Formula & Space group & System & Functional & Remark & Result \\
\hline
reaction Ru(tmm)(CO)3* → Ru(CH2C(CH)CH2)(CO)3* + H* on Ru(10-15) precovered with 2.4 tmm per nm² & - & 1.69 nm² cell, tmm: trimethylenemethane & harmonic transition-state theory on optB88-vdW//rev-vdW-DF2 & the same calculation in rev-vdW-DF2 missed its lab check on clean surfaces' barriers; the barrier may be far too high, as the path may not begin at the reactant's lowest pose; may be too fast, as any rise to the separated fragments isn't counted & log10(sr) at 300 °C, with sr the reactive sticking coefficient without blocking by the layer 0.0 \\
ferroelectric o-phase (Pca21) ZrO₂ (001) layer between two grounded Ti-terminated TiC (111) contacts & - & 8 cation planes thick, rock-salt TiC strained to fit the film, abrupt single-domain model, polarization counted from cubic fluorite & r2SCAN+rVV10 & the same calculation in HSE06 missed its lab check; the film became distorted at an interface & EC − EF at the interface that the polarisation points away from 0.53 eV; Φn (P pointing toward the interface) 0.40 eV; hole Schottky barrier height with polarization pointing away from the interface 3.87 eV; hole barrier height for polarization directed toward the interface 4.00 eV \\
reaction SiH3CH3* → CH3* + SiH3* on Si-terminated MnP-type RhSi(011) (axes b < a < c) precovered with 10.1 F per nm² & - & 1.58 nm² cell & harmonic transition-state theory on RPBE//rev-vdW-DF2 & the layer has a lower arrangement that the search missed; the saddle has no imaginary mode on a rigid slab; the surface itself rearranges; counts from the reactant's rearranged layer; the top may be too high, as its layer is in a higher form than the reactant's; may include a further rebuilding of the surface & log10(sr) at 300 °C, with sr the reactive sticking coefficient without blocking by the layer -22.8 \\
reaction cyclo[C(CH3)(NCH3)N(CH3)SiH2]* → SiH2C(CH3)(NCH3)2* on Ni/Si-terminated NiSi(010) (axes b < a < c) & - & - & RPBE//rev-vdW-DF2 & a bond is so stretched that an adsorbate may be little more than its pieces; the barrier may be far too high, as the path may not begin at the reactant's lowest pose; only an estimate, as no saddle converged & reaction barrier measured from the adsorbed reactant 0.19 eV \\
the aqueous oxidation of the Si-Ge bond of SiH(GeH3)(OH)-GeH3 (a cluster model of SiGe) by H2O2 with HCl & - & 3 further explicit waters, etchant at 1 mol/L, its parts already together, multistep oxidation & LC-ωPBE-D3(BJ)/SMD//B3LYP-D4 & this method missed its lab check; the change with temperature is unreliable; ωB97M-V's barriers for Ge and SiGe are far above those from measured etch rates & log10 of the per-bond transition state theory rate in s⁻¹ at 80 °C with 1 M preformed etchant complex -5.2 \\
β-Si₃N₄(0001) passivated by 6.0 NH₂ and 6.0 NH per nm² & - & etch step (*N)HfF3 + HCl(g) → *NH + HfClF3(g) (HCl breaking the last Hf-N back bond; once the site has reacted with 2 HF; Hf in place of the reacting Si atom; the site also has a dative bond to *NH2), 1.50 nm² cell & HSE06-D3(BJ)//r2SCAN+rVV10 & r2SCAN+rVV10 missed its lab check on barriers; a higher saddle may lie on the way & energy barrier from the adsorbed state 1.82 eV; transition state energy with respect to the separated reactants 0.69 eV; reverse barrier from the adsorbed products 2.19 eV; highest overall barrier between any state and a later state, with the desorption step counted 2.27 eV \\
4H-SiC & P63mc & Au on Si's site, 4H polytype, charge -2, spin 1/2, on the hexagonal site of Si, about Cs symmetry, nucleus: Si with 4 C at 1.84 to 1.90 Å, 3.07 Å from the atom with the most spin, mean of 2 alike & HSE & rough, as it's sensitive to the k-mesh; the isotropic part lacks core polarization & ²⁹Si a_iso 18.6 MHz; anisotropic part b of the silicon-29 hyperfine interaction (where A∥ = a + 2b) -0.61 MHz \\
SiO2 & - & recoiling Si atom, α-quartz structure, bonded to 4 O, 180-atom cell at 0 K, kicked about 3° off the line of one of its bonds, away from that neighbour, 66° from pointing at a bonded neighbour, 68° from the c axis, on a line that passes 1.4 Å from the Si atom 4.7 Å ahead & r2SCAN molecular dynamics & this method missed its lab check in oxides; may depend on what counts as a vacant site; a lower window of damage may have been missed & threshold displacement energy for Frenkel pair formation (not necessarily involving the struck atom) 41.0 eV \\
nickel at a Σ = 27 (115)[11̄0] symmetrical tilt boundary in an fcc copper bicrystal & - & most stable site, one solute atom per 1.00 nm² & r²SCAN & - & smallest Ni-Cu spacing around the Ni solute 2.42 Å; Bader charge of the Ni solute -0.10 e; site volume of the Ni solute from Voronoi tessellation 10.8 Å³ \\
monoclinic Ga₂O₃ & - & gallium monovacancy next to a substitutional hafnium impurity at the gallium site, on the Ga site with 4 O neighbours at a mean 1.84 Å and the Ga site with 4 O neighbours at a mean 1.84 Å, net spin 2 μB at charge 0 and 1 μB at charge -1 & HISS & it has rearranged away from the named sites; one charge is never the lowest (negative U); such barriers missed their lab check, and real ones can be far lower & Marcus barrier for conduction-band electron capture by the 0 charge state 0.32 eV \\
single Ge adatom on Ge(100)-(2×1), with one H on each dimer atom & - & - & rev-vdW-DF2 & not checked against measurements & energy change on adsorbing an isolated atom on the surface (negative if bound) -2.699 eV \\
OsAl & Pm3̄m & solute Cu atoms, rich limits set by the pure elements or spontaneous vacancies, ignoring other compounds & optB86b-vdW on r2SCAN geometries & the same calculation in r2SCAN missed its lab check; this route is in doubt & equilibrium activation energy for diffusion by the Os vacancy mechanism, relative to its most stable site (Os-rich limit) 4.08 eV; Q (V_Al mechanism, equilibrium, Os-rich, from the most stable site) 6.33 eV; Q (V_Os mechanism, equilibrium, Al-rich, from the most stable site) 3.34 eV; equilibrium activation energy for diffusion by the Al vacancy mechanism, relative to its most stable site (Al-rich limit) 8.54 eV \\
PtAl₂ & Fm3̄m & substitutional scandium impurity at the platinum site & r²SCAN & not checked against measurements & defect formation energy of dissolved Sc, chemical potentials fixed by bulk Sc and bulk Pt 4.26 eV \\
Pt adatom on free-standing 1H-phase MoS₂ monolayer under 4% biaxial tension with a top-face and a bottom-face S vacancy placed as close as possible & - & - & r2SCAN+rVV10 & this method missed its lab check; may not be converged & penetration transition-state energy vs. free atom -5.69 eV; relative energy of the pass-through transition state (zero: Pt atom in its bulk) 0.42 eV; transition-state energy for passing through the sheet, relative to an adatom on the pristine sheet -2.29 eV \\
Th impurity in the Σ5 (001) twist GB of fcc Ir & - & substituting for Ir 1.2 Å from the boundary plane, one solute atom per 0.74 nm² & r²SCAN & this method missed its lab check & solute binding energy relative to a substitutional site in bulk Ir, negative if bound -1.58 eV \\
non-crystalline In–Ga–Zn oxide with [In]:[Ga]:[Zn] = 10:1:1 & - & In atom (with a share of the trapped electrons; neighbours O at 2.06, 2.15, 2.30 and 2.40 Å; H at 1.75 Å; nearest metal Ga at 3.24 Å; 1.75 Å from the defect) at an O vacancy with one H 2.7 Å away (charge -1; as H on metal; the missing O was bonded to 3 In; the metals nearest to the vacant site are Ga at 1.6 Å, In at 2.1 Å, In at 2.1 Å, In at 2.2 Å and In at 3.9 Å) & HSE06 on r2SCAN geometries & such values missed their lab check, which had only other elements; a learned potential made the glass; it may ionize in a larger cell; metals trap two of the electrons, and in HSE06 such forms are almost never as stable as charge +1 & indium-115 quadrupolar coupling C_Q -503 MHz; quadrupolar asymmetry parameter ηQ 0.29 \\
bare (110) surface of GaAs & - & etch step (*As)2(*AsH)GaBr → the surface without it + GaBr(g) (GaBr leaving; once the site has reacted with 1 HBr), 1.35 nm² cell & r2SCAN+rVV10 & its k-points omit Γ, so the gap may be too wide & theoretical pre-reaction bandgap of the thin slab with surface states 1.70 eV; theoretical band gap Eg of the thin slab after reaction (surface states included, any gas-phase product removed) 1.36 eV \\
gas-phase ion-pair formation e⁻ + ScEt3 → ScEt2⁺ (rearranged) + C2H5⁻ + e⁻ & - & - & B2GP-PLYP-D3(BJ)//ωB97X-D3(BJ) & not checked against measurements & thermodynamic threshold (T = 0 K) 8.52 eV \\
wurtzite ZnO & - & hydrogen interstitial next to a substitutional silver impurity at the zinc site, charge +1, spin 1/2, about Cs symmetry, nucleus: O with 4 Zn at 1.99 to 2.00 Å, 2.99 Å from the atom with the most spin & r2SCAN on HSE06 geometries & sensitive to the k-mesh & eQV_zz/h at the ¹⁷O nucleus -0.68 MHz; local spin population from Voronoi analysis 0.009 electrons \\
reaction Ni(PF₃)* → Ni* + PF₃* on Al-terminated Ni₂Al₃(101̄1) & - & - & rev-vdW-DF2 & the barrier may be too low, as DFT didn't follow the whole path; an earlier saddle may be higher & length of the breaking Ni-P bond in the transition state 2.98 Å; magnitude of the TS imaginary frequency with the slab atoms held fixed 16 cm⁻¹; Bader charge on the adsorbate in the transition state (net) -2.45 e; ZPVE correction to the forward barrier height -0.05 eV \\
vapor-phase ligand metathesis of ZrF₄ with GeH₄ giving ZrHF₃ and GeH₃F & - & - & PBE0-D3(BJ)//ωB97X-D3(BJ) & not checked against measurements & enthalpy change of the reaction at 298 K 168.0 kJ mol⁻¹ \\
non-crystalline In–Ga–Zn oxide with [In]:[Ga]:[Zn] = 5:1:3 & - & In atom (neighbours O at 2.11, 2.12, 2.13, 2.14 and 2.21 Å; nearest metal In at 3.09 Å; 5.58 Å from the defect) at an O vacancy holding one H (charge 0; as H on metal; the missing O was bonded to 1 Ga and 2 Zn; nearest metals Zn at 1.6 Å, Zn at 2.0 Å, Ga at 2.3 Å, In at 3.1 Å and Ga at 3.4 Å) & LAK on r2SCAN geometries & a learned potential made the glass; it may ionize in a larger cell; this form is never the stable one in HSE06 & s-orbital spin population in the atom's PAW sphere 0.009 electrons; p-orbital spin population in the atom's PAW sphere 0.013 electrons; spin-up minus spin-down d occupation in the atom's PAW sphere 0.011 electrons \\
clean monoclinic ZrO₂(1̄11) surface & - & surface O atom (bonded to 2 Zr, and to C of the adsorbate; 0.1 Å above the adsorbate-free surface's top heavy atom) beside intact adsorbed CoCp(CO)2, coverage 0.75 per nm² & r2SCAN on r2SCAN+rVV10 geometries & - & ground-state partial charge on O from Bader analysis -1.29 e \\
amorphous ternary oxide containing gallium and zinc in a mole ratio of 1 to 1 & - & Ga atom (bonded to 4 O; 3.22 Å from the defect) at an O vacancy holding one H (charge -1; as H on metal; the missing O was bonded to 1 Ga and 3 Zn; nearest metals Zn at 1.7 Å, Zn at 1.9 Å, Ga at 2.2 Å, Zn at 2.6 Å and Ga at 3.2 Å) & HSE06 on r2SCAN geometries & such values missed their lab check; a learned potential made the glass; metals trap two of the electrons & C_Q (e²qQ/h) of ⁷¹Ga 16.0 MHz \\